Calculated properties

| Formula | Symmetry | Method | Volume [Å3/atom] |
|---|---|---|---|
| CsK3Au2Bi2 | Pm | PBEsol | 36.4 |